First-principles data

The (010) surface plane of AlGaAs2 (Cm) (6.0 Å film) was studied in LDA, where its mean distance to the nearest neighbour equals 2.420 Å, its distance between the film's outermost nuclei equals 4.403 Å and its shortest distance between two atoms equals 2.395 Å.

The (010) surface plane of HfMoAs4 (Cm) (8.4 Å film) was studied in PBEsol, where its mean distance to the nearest neighbour equals 2.548 Å, its distance between the film's outermost nuclei equals 7.038 Å and its shortest distance between two atoms equals 2.441 Å.